Computed values

Task: estimate the rev-vdW-DF2 on r²SCAN+rVV10 geometries result for Ru/1H-MoS₂ free-standing monolayer with a four-S vacancy cluster made of two adjacent empty columns (one Ru atom) (remark: the same calculation in r2SCAN+rVV10 missed its lab check).
Answer: binding energy at the most stable site, relative to the free atom (positive = bound) 5.32 eV, relative energy of the permeation transition state (reference: isolated atom) -4.09 eV, ΔE_min (ref. adatom on pristine sheet) -2.12 eV and saddle-point energy for permeation through the sheet, relative to an adatom on the pristine sheet -0.90 eV

Q: What does HSE06+rVV10 on r²SCAN+rVV10 geometries give for one Pd atom on a substrate-free 1H-MoS₂ single layer with an isolated S vacancy in the upper atomic plane of S (remark: the same calculation in r2SCAN+rVV10 missed its lab check)?
A: The binding energy at the most stable site, relative to the free atom (positive = bound) is 4.15 eV, the relative energy of the permeation transition state (reference: isolated atom) is 1.63 eV, the ΔE_min (ref. adatom on pristine sheet) is -2.00 eV and the saddle-point energy for permeation through the sheet, relative to an adatom on the pristine sheet is 3.78 eV.

Q: What does HSE06+rVV10 on r²SCAN+rVV10 geometries give for one Ni atom on a free-standing octahedral (1T) PtS₂ monolayer missing one S atom from its upper face (remark: the same calculation in r2SCAN+rVV10 missed its lab check)?
A: The binding energy at the most stable site, relative to the free atom (positive = bound) is 3.90 eV, the relative energy of the permeation transition state (reference: isolated atom) is -1.50 eV, the ΔE_min (ref. adatom on pristine sheet) is -2.10 eV and the saddle-point energy for permeation through the sheet, relative to an adatom on the pristine sheet is 0.30 eV.

Task: estimate the RPBE on r²SCAN+rVV10 geometries result for one Cs atom on free-standing monolayer h-BN with a four-atom hole (one N and its three neighbours) whose 6 rim atoms are replaced by O (remark: the same calculation in r2SCAN+rVV10 missed its lab check).
Answer: binding energy at the most stable site, relative to the free atom (positive = bound) 0.26 eV, relative energy of the permeation transition state (reference: isolated atom) 1.80 eV, ΔE_min (ref. adatom on pristine sheet) -0.35 eV and saddle-point energy for permeation through the sheet, relative to an adatom on the pristine sheet 1.70 eV

Task: estimate the RPBE-D3(0) on r²SCAN+rVV10 geometries result for a single H atom on pristine freestanding graphene (remark: barely checked against measurements).
Answer: binding energy at the most stable site (relative to the free atom, positive if bound) 0.83 eV and energy relative to ½ H2 (at its deepest site) 1.45 eV

Task: estimate the DFT-r2SCAN result for the Ti-C pair (Ti on Ir's site and interstitial C) in Ir [Fm-3m] (108-site supercell, 3.39 Å apart, sharing 3 host neighbours, C beside 6 Ir) (remark: not checked against measurements; the interaction reaches far, so further shells and periodic images may matter).
Answer: binding energy Eb (positive values indicate an attractive interaction) 0.147 eV

Q: What does RPBE on rescaled r²SCAN geometries give for the Ti_Mo-N_i pair in molybdenum [#229] (cell with 108 lattice sites, defect–defect distance 3.52 Å, 2 bridging host atoms, N 6-fold coordinated to Mo) (remark: not checked against measurements; the interaction reaches far, so further shells and periodic images may matter)?
A: The binding energy Eb (positive values indicate an attractive interaction) is 0.074 eV.

Q: What does HSE06+rVV10 on r²SCAN+rVV10 geometries give for single Mo atom on suspended pristine single-layer 1H-WSe₂, 6% biaxial tension applied (remark: the same calculation in r2SCAN+rVV10 missed its lab check)?
A: The binding energy at the most stable site, relative to the free atom (positive = bound) is 4.85 eV.